First-principles data

r²SCAN+rVV10 gives a freestanding (-111)-oriented monoclinic Hf0.5Zr0.5O2 (P21/c) thin film with a thickness of 6 cation layers (Hf and Zr in alternate planes, with 2 H2O taken up on each face, doped with 2 Y for Hf and 1 O vacancy per 44 Å² cell, dopants in the outermost cation layer at the face with the higher vacuum level before doping) (remark: not checked against measurements; sensitive to the arrangement of H) a change on doping in the vacuum-level step (face with the higher vacuum level before doping minus face with the lower vacuum level before doping) of -1.48 eV. LDA on r²SCAN+rVV10 geometries gives a free-standing (101) film of 6 cation layers cut from tetragonal (P42/nmc) HfO2 (indexed on a 3.6 × 3.6 × 5.2 Å cell, with 2 H2O taken up on each face, doped with 2 Al for Hf and 1 O vacancy per 45 Å² cell, dopants in the middle layers) (remark: not checked against measurements; sensitive to the arrangement of H; its sign can depend on which middle layer the dopants took) a change on doping in the vacuum-level step (face with the higher vacuum level before doping minus face with the lower vacuum level before doping) of -0.87 eV.